{"compound": "SrSb2O6", "space_group": "P63/mcm", "method": "PBEsol, harmonic", "minimum PBEsol ω_opt at Γ (< 0 if imaginary) [1/cm]": 52, "ω_max(Γ) (PBEsol, no NAC) [1/cm]": 665, "lowest phonon frequency at cell-doubling q-points (PBEsol, negative if imaginary) [1/cm]": 34, "most negative phonon frequency (PBEsol, 0 if no imaginary modes) [1/cm]": 0, "PBEsol highest phonon frequency ω_max [1/cm]": 667, "PBEsol mean phonon frequency ⟨ω⟩ [1/cm]": 363}
{"compound": "BaNbO2N", "space_group": "P4mm, tetragonal", "method": "PBEsol, harmonic", "minimum PBEsol ω_opt at Γ (< 0 if imaginary) [1/cm]": 130, "ω_max(Γ) (PBEsol, no NAC) [1/cm]": 750, "lowest phonon frequency at cell-doubling q-points (PBEsol, negative if imaginary) [1/cm]": 78, "most negative phonon frequency (PBEsol, 0 if no imaginary modes) [1/cm]": 0, "PBEsol highest phonon frequency ω_max [1/cm]": 919, "PBEsol mean phonon frequency ⟨ω⟩ [1/cm]": 313}